DFT results

r2SCAN + T-matrix and Boltzmann transport run on β-Ga2O3, Si substitutional on O, threefold (two tetrahedral Ga neighbors) O site, neutral, Si relaxed off the site, 1e20 defects/cm³, axes b < c < a (remark: this method missed its lab check) finished: a-axis phonon thermal conductivity at 300 K = 11.6 W/m-K, phonon thermal conductivity in the b direction at 300 K = 17.4 W/m-K, κph (⊥ ab, T = 300 K) = 14.9 W/m-K
r2SCAN+rVV10 run on α-cristobalite SiO2(101) with a single-silanol density of 4.9 nm⁻², reaction O-SiCl3* + H2O + pyridine → O-SiCl2(OH)* + pyridine·HCl (co-reactant's ligand exchange; following O-H* + SiCl4 → O-SiCl3* + HCl; the grafted Si is bonded to one O of the surface), 1.63 nm² cell finished: calculated HOMO–LUMO gap of the thin slab before reaction (including surface states) = 6.62 eV, calculated E_LUMO − E_HOMO of the thin slab after the step (surface states counted, any volatile product removed) = 6.54 eV
PBEsol on r2SCAN geometries run on C1 Mo1 [P-6m2, no. 187], Si substitutional on Mo, rich limits set by the pure elements or spontaneous vacancies, ignoring other compounds (remark: not checked against measurements) finished: solution energy of Si under Mo-rich conditions, relative to bulk Si = 3.85 eV, solution energy of Si under C-rich conditions, relative to bulk Si = 3.40 eV
DFT-r2SCAN run on Si2 Zr1 [Cmcm, no. 63], Rh substitutional on Zr, rich limits set by the pure elements or spontaneous vacancies, ignoring other compounds (remark: not checked against measurements) finished: solution energy of Rh under Zr-rich conditions, relative to bulk Rh = 1.66 eV, solution energy of Rh under Si-rich conditions, relative to bulk Rh = 0.08 eV
rev-vdW-DF2 run on elementary step SiH3CH3* → CH3* + SiH3* on the Si-terminated C54-TiSi2(111) slab bearing 10.3 Cl per nm², 1.36 nm² cell (remark: the layer has a lower arrangement that the search missed; the barrier may be too high, as the path starts above the reactants' lowest state; the surface itself rearranges; counts from the reactant's rearranged layer; the top may be too high, as its layer is in a higher form than the reactant's; may include a further rebuilding of the surface) finished: dTS(C-Si), breaking bond = 2.42 Å, magnitude of the TS imaginary frequency with the slab atoms held fixed = 350 cm-1, q_Bader(ads) at the TS = -0.13 e, ZPE correction to Ea,fwd = -0.01 eV
B3LYP-D4/C-PCM run on Si–Ge bond cleavage in Si(OH)3-Ge(SiH3)3 (a cluster model of SiGe) by HF2⁻ in aqueous solution, 3 further explicit waters, etchant at 1 mol/L, associative path (remark: this method missed its lab check; ωB97M-V's barriers for Ge and SiGe are far above those from measured etch rates) finished: Gibbs free energy increase at 25 °C between the two points that define the ωB97M-V barrier = 55.0 kJ mol⁻¹
DFT-HSE06 run on V_N–2F complex near the interface of Si3N4 on the polar Al0.25Ga0.75N faces, 1.4 Å into the Al0.25Ga0.75N from interface 1, the metal face, (0001), of Al0.25Ga0.75N against Si3N4 (remark: one site in one model) finished: total spin magnetisation in charge state -1 = 0.00 Bohr magnetons
rev-vdW-DF2//r2SCAN+rVV10 run on RuAl(110) with 1.0 Cl per nm² on its terrace, etch step *RuCl + *Cl → RuCl2(g) (the Ru is an adatom, and takes Cl from the terrace), 1.00 nm² cell (remark: not checked against measurements; its electronic state is in doubt; r2SCAN+rVV10's magnetism here may be an artefact; the open-shell product is less sure) finished: reaction energy to the separated products = 5.15 eV, desorption energy of the product molecule = 4.85 eV